Simulation summary

* SiMe2(NMe2)2 adsorbed on amorphous SiO2 with 4.1 OH per nm², undissociated, 0.69 molecules/nm²: RPBE-D3//r²SCAN+rVV10 (remark: the same calculation in r2SCAN+rVV10 missed its lab check; one small patch, and a learned potential made the glass; the surface is metastable, as it has a lower form) adsorption energy E_ads (negative = exothermic) -1.29 eV